First-principles data

compound  symmetry  system  method  mean isomer shift against a source in SmPd3 [mm/s]
Gd4Zr3O12  P-1, No. 2  Gd-155 Moessbauer spectrometry  r²SCAN  0.51